DFT results

Calculations on Pt4Ir5CoGd2 (Immm) with PBEsol yield a mixing energy relative to GdIr3Pt2 and GdCo3Pt2 in the P6/mmm structure of -9.771 meV atom⁻¹, a ν (Hill average) of 0.316, a vL (polycrystal) of 4.513 km/s, a transverse elastic wave velocity in the polycrystal of 2.342 km/s and a Debye temperature from elastic wave velocities of 304.3 K.